DFT results

## W2BiAgO8 [C2/m, #12], neutral native silver interstitial, 24-atom cell, from the pure elements
r2SCAN results
ΔEf: 2.62 eV

## In5N2AsSb2 (010) [Cm, #8], 6.0 Å film
r²SCAN+SOC results
remark: doubtful: it includes the strain energy of another functional's geometry
surface energy per unit area: 0.52 J/m2

## ZnCd2S2Te (11-20) [P3m1, #156], 8.3 Å film
vdW-DF2 results
remark: doubtful: it includes the strain energy of another functional's geometry
surface energy per unit area: 0.18 J/m2

## Y3Ca [P63/mmc, #194], barium substituting for calcium, 1 in 6
r2SCAN results
electronic DOS in a window of about ±0.4 eV centered on the Fermi energy: 1.729 states/eV per atom

## NbZrSb [Pnma, #62]
mBEEF results
electronic DOS in a window of about ±0.4 eV centered on the Fermi energy: 0.468 states/eV per atom

## ZnCd4Mg3O8 [Pmm2, #25], neutral missing cadmium atom (site 2 of 3), 32-atom cell, from the pure elements
r²SCAN+D3(BJ)-ATM results
remark: doubtful: it includes the strain energy of another functional's geometry
ΔEf: 4.05 eV

## Ti6CN2 [P42/mnm], (001) surface, 13.7 Å film
r2SCAN results
electron work function: 3.03 eV

## MnCrVGe (110) [F-43m, #216], 6.1 Å film
r2SCAN results
remark: doubtful
electronic DOS in a window of about ±0.2 eV centered on the Fermi energy: 0.561 states/eV per atom
near-EF spin polarization: -39.19 %
maximum atom-resolved spin moment: 3.251 μB